Computed values

r²SCAN+rVV10 predicts that PdAl2S4 (space group P42/mcm) has a magnetic moment per atom of 0.0 μ_B/atom.
r²SCAN predicts that BaZnPF (space group P4/nmm) has a calculated density of 5.15 g/cm^3, an energy relative to competing phases of -14 meV/atom and a cohesion energy of 4.05 eV atom⁻¹.